First-principles data

Crystal; Space group; Method; Remark; ΔEf [eV per atom]
BCLa6Mg4; No. 12; PBEsol+D3(BJ); doubtful: it includes the strain energy of another functional's geometry; 0.02
intermetallic Fe10CoPd; No. 12; TM; doubtful: it includes the strain energy of another functional's geometry; 0.02